compound & space group & system & functional & result \\
\hline
TaOI2 & C2/m & sheet, 1 layer & HSE06+D3 & electron affinity 3.8 eV \\
Hf2S3Se & Pm & freestanding sheet, 2-layer-thick film & LDA & hole mass (harmonic mean over directions) 0.211 m_e \\
AlNZr3 & Cmcm & (110) surface, slab thickness = 12.8 Å & r²SCAN & work function 3.3 eV \\
Al3Co3NbTa & P4mm & - & GGA-PBEsol & density of states within about 0.4 eV of the Fermi level 0.826 states/eV per atom; spin polarisation near the Fermi level 1.45 %; largest spin moment on one atom 0.142 μB \\